{"compound": "NaMgAs (101) on a strontium titanate (100) substrate, lattice match 2", "method": "r²SCAN+rVV10 with HSE06 band edges", "barrier height for holes going from NaMgAs to SrTiO3 [eV]": 2.58, "barrier height for electrons going from SrTiO3 to NaMgAs [eV]": 1.00}